Calculations on orthorhombic Na3AsS4 in #31 with DFT-HSE06 yield a length of lattice vector a of 8.589 Å, a lattice parameter b of 7.408 Å, a lattice parameter c of 6.841 Å, a density of 2.076 g/cc, a mean nearest-neighbour distance of 2.372 Å and a mean separation ⟨d⟩ between arsenic and its 4 closest neighbors of 2.163 Å. With DFT-PBEsol, we obtain for tetragonal ZrCo2Ni4 in #139 a formation enthalpy of -0.2 eV/atom.